Calculated properties

Calculations on a Zn atom (bonded to 3 O at 1.95 to 2.15 Å and 1 C at 2.13 Å; bonded to the added C; 2.0 Å into the amorphous InGaZn4O7 from the interface) at C on O's site with added H (charge 0; spin moment 1 μB; 1.4 Å into the amorphous InGaZn4O7 from the interface) in a stack of amorphous Al2O3/amorphous InGaZn4O7 heterostructure with PBEsol ΔSCF on HSE06 geometries (remark: atoms' shifts narrowly missed their lab check; one small model of the interface; includes a wider rearrangement of the stack; atoms move off their sites) yield an initial-state part of the Zn 2p shift (relative to the mean line inside the amorphous InGaZn4O7 without the defect) of 0.52 eV and a final-state (screening) part of the Zn 2p shift (relative to the mean line inside the amorphous InGaZn4O7 without the defect) of -0.37 eV.